* Rb2NaLiZn2O4 [Cm]: AM05 volume per atom 15.4 Å3/atom
* Ag₂AlLaMg [I4̄m2]: HSE volume per atom 22.9 Å3/atom
* MgCaO2 [R-3m], -0.8% biaxial strain in the (0001) plane: r²SCAN strain perpendicular to the (0001) plane 0.374 %
* ordered Na₀.₇₅Li₀.₂₅Cl [Imm2]: AM05 average high-frequency dielectric constant 2.270, zero-frequency electronic refractive index (directional average) 1.506
* B₂FeInO₆ [R3̄], ε_[112̄0] = +1%, uniaxial: MACE-MPA-0 (machine-learned potential) (remark: not the ground state) volume per atom 10.1 Å3/atom
* Mg2Zn2Se3Te [Cm]: TASK (remark: doubtful) directional harmonic mean hole mass ⟨1/mh*⟩⁻¹ 0.566 m_e
* CuRbS [I4/mmm]: GGA-PBEsol directional harmonic mean hole mass ⟨1/mh*⟩⁻¹ 1.401 m_e, single-crystal elastic constant C11 20.96 GPa, single-crystal elastic constant C12 15.63 GPa, single-crystal elastic constant C13 5.22 GPa, single-crystal elastic constant C33 45.86 GPa
* AsCd₂ClI₂Mg [Pm]: GGA-PBEsol volume per atom 33.8 Å3/atom
* ordered Zr₁.₅Hf₀.₅N [Amm2]: GGA-PBEsol D(E) averaged from about 0.2 eV below to about 0.2 eV above EF 0.487 states/eV per atom, Drude ħω_p (rms average over x, y and z) 4.015 eV, (ρλ)_avg over directions 14.22 10⁻¹⁶ Ω m²
* manganese aluminum [Pm3̄m], (111) biaxial strain, ε∥ = +2%, ε⊥ = 0: r2SCAN+SOC magnetic moment per atom 1.68 Bohr magnetons per atom
* B₂In₃P₄Sb [R3m]: LDA D(E) averaged from about 0.2 eV below to about 0.2 eV above EF 0.231 states/eV per atom
* ZnHgSn2As4 [I-4]: GGA-PBEsol polycrystalline transverse sound velocity 2.091 km/s, Debye temperature ΘD from the average sound velocity 233.0 K
* ordered YGa₀.₅Al₀.₅ [P4/mmm]: HSE calculated band-gap energy 0.00 eV
* Cu₂MoZr₃ [P4/mmm]: mBEEF calculated band-gap energy 0.00 eV
* CoMnSiZr [F4̄3m]: MACE-MPA-0 (machine-learned potential) volume per atom 13.5 Å3/atom
* PtTa [P4/nmm]: GGA-PBEsol D(E) averaged from about 0.2 eV below to about 0.2 eV above EF 0.466 states/eV per atom, avg. Fermi velocity vF 5.559 10⁵ m/s
* manganese orthostannate [Cmmm]: HSE magnetic moment per atom 0.00 Bohr magnetons per atom [experiment: Mn2SnO4 (spinel, Fd-3m): saturation moment per atom 0.0543 μB (magnetisation)]
* ordered Sr₂.₅Ca₀.₅Ag₂Li [C2/m]: GGA-PBEsol volume per atom 29.3 Å3/atom
* yttrium disilicide [P6/mmm], ε_[11̄00] = +1.2%, uniaxial: GGA-PBEsol (remark: without LO-TO splitting) highest optical phonon frequency at Γ 429 cm-1
* Ta2C [P-31m]: r²SCAN mass density 15.01 g/cm3, mean NN distance 2.179 angstrom, a-axis lattice constant 5.404 angstrom, unit-cell edge length c 4.908 angstrom, average distance between Ta and its 3 nearest neighbours 2.182 angstrom [experiment: Ta2C (hexagonal): density 15.1 g/cm³ (298 K)]
* In2AlNAs2 [I-4m2]: WC (remark: doubtful: it includes the strain energy of another functional's geometry) E_f -0.09 eV/atom
* ordered Ta₀.₅Nb₀.₅C [Pmmn]: PBEsol+DMFT calculated band-gap energy 0.00 eV
* Ge₂SrTe₃ [P3̄m1]: r²SCAN directional harmonic mean hole mass ⟨1/mh*⟩⁻¹ 0.389 m_e
* AlCuNiZr [P6̄m2]: r²SCAN phonon contribution to the basal-plane electrical resistivity at 300 K 37.59 μΩ·cm, phonon contribution to the c-axis resistivity at 300 K 148.2 μΩ·cm, total EPC strength λ 0.533, 300 K electron mean free path 3.946 nm